Co occupying the Ni sublattice at the Σ9 (221)[11̄0] symmetric tilt boundary of CsCl-structured NiAl, solute coverage of 1.35 nm⁻² by PBEsol + Landauer transport (remark: the same calculation in r2SCAN missed its lab check on pure metals' clean boundaries; a lower structure may exist; the solute hardly binds there; the solute's site lies off the boundary plane; what a magnetic solute adds depends strongly on the functional; the functionals differ on the solute's moment; may not be converged; its magnetic state is unsure) -> specific resistance of one spin channel alone (spin up) 2.12 fΩ m², specific resistance of one spin channel alone (spin down) 2.12 fΩ m²